Simulation summary

titanium tritelluride (P2_1/m) by HSE06+D3(BJ) → density of states N(E) averaged over approximately E_F ± 0.4 eV 0.258 states/eV per atom
CrNi4 (I4/m) by DFT (PBEsol) → density of states N(E) averaged over approximately E_F ± 0.4 eV 1.346 states/eV per atom, VRH shear modulus G 118.0 GPa, VRH-averaged elastic modulus E 306.2 GPa, single-crystal elastic constant C11 380.6 GPa, single-crystal elastic constant C12 166.8 GPa, single-crystal elastic constant C13 205.9 GPa